{"formula": "In2TeS", "sg": "Ima2", "xc": "GGA-PBEsol", "volume per atom [A^3/atom]": 27.7}
{"formula": "monoclinic Fe3 S4 V2", "sg": "#8", "xc": "vdW-DF-cx", "magnetization M [μB per atom]": 0.40}